TaW2Nb (space group C2/m), on the lattice of TaW2Mo by HISS -> calculated E<sub>g</sub> 0.00 eV